compound  symmetry  functional  remark  alloy formation enthalpy from the Cm parent compounds PbCd2Zn3Se6 and PbHg2Zn3Se6 [meV atom⁻¹]
PbCdHgZn3Se6  Cm  RPBE  doubtful: it includes the strain energy of another functional's geometry  6.185